Computed values

| compound | space group | method | volume [Å³/atom] |
|---|---|---|---|
| Hf$_{3}$SnSe$_{8}$ | P$\bar{3}$m1 | r2SCAN+rVV10 | 25.7 |